{"compound": "Hf2S2TeSe", "space_group": "P-1", "method": "DFT (LDA)", "remark": "doubtful: the gap is so narrow that the bands may be inverted", "effective mass of electrons [m0]": 0.46}
{"compound": "Ge₃Si₇", "space_group": "C2, #5", "system": "phosphorus dopant on a germanium site (site 1 of 2), 1 in 9", "method": "PET-MAD-S 1.6 (machine-learned potential)", "substitution energy E_sub [eV]": 0.05}